formula & system & method & remark & result \\
\hline
OH-terminated β-Ga2O3(010) (5.8 terminal and 5.8 bridging groups per nm²) after exchange of 2.9 OH groups per nm² for chlorine & 1.37 nm² surface cell & r2SCAN+rVV10 & - & mean net atomic charge (Bader) of added Cl with 1 Ga neighbors -0.64 e; mean length of the Cl-Ga bonds formed by added Cl with Ga coordination number 1 2.228 Å \\
HF/m-ZrO2(-111) at a coverage of 1.5 HF per nm², starting from the clean surface & 1.33 nm² surface cell & r2SCAN+rVV10 & - & mean net atomic charge (Bader) of added H with 1 O neighbors 0.59 e; mean length of the H-O bonds formed by added H with O coordination number 1 0.963 Å \\
α-cristobalite SiO2(101) with 4.9 F per nm², after adsorbing 4.9 HF per nm² & 1.63 nm² cell & r2SCAN+rVV10 & a rebuilt layer, which a real surface needn't reach & mean net atomic charge (Bader) of added H with 1 O neighbors 0.64 e; mean length of the H-O bonds formed by added H with O coordination number 1 0.975 Å \\
(2×1)-reconstructed Si(100) with OH/H-capped dimers (one of each per dimer, every OH on the same side of the row) after OH→Cl exchange of 3.4 per nm² & 1.18 nm² surface cell & r2SCAN+rVV10 & - & mean net atomic charge (Bader) of added Cl with 1 Si neighbors -0.77 e; mean length of the Cl-Si bonds formed by added Cl with Si coordination number 1 2.070 Å \\
surface formed by adsorbing HF on bare InP(110) at an areal density of 0.7 nm⁻² & 1.47 nm² surface cell & r2SCAN+rVV10 & - & mean net atomic charge (Bader) of added F with 1 In neighbors -0.75 e; mean length of the F-In bonds formed by added F with In coordination number 1 1.977 Å \\
O-precovered Ru(0001) (θ_O = 0.25 ML, hcp hollows, 2×2) with F adsorbed at 4.0 atoms/nm² & 1.01 nm² surface cell & r2SCAN+rVV10 & - & mean net atomic charge (Bader) of added F with 1 Ru neighbors -0.60 e; mean length of the F-Ru bonds formed by added F with Ru coordination number 1 1.912 Å \\
initially bare rutile-phase SnO2(110) with O replaced by Cl (2 Cl per O) at an areal density of 4.7 O nm⁻² & 1.29 nm² surface cell & r2SCAN+rVV10 & sensitive to the slab's thickness & mean net atomic charge (Bader) of added Cl with 1 Sn neighbors -0.57 e; mean length of the Cl-Sn bonds formed by added Cl with Sn coordination number 1 2.340 Å \\
initially bare AlN(10-10), after adsorbing 9.7 HBr per nm² & 0.93 nm² cell & r2SCAN+rVV10 & a rebuilt layer, which a real surface needn't reach & mean net atomic charge (Bader) of added Br with 1 Al neighbors -0.78 e; mean length of the Br-Al bonds formed by added Br with Al coordination number 1 2.276 Å \\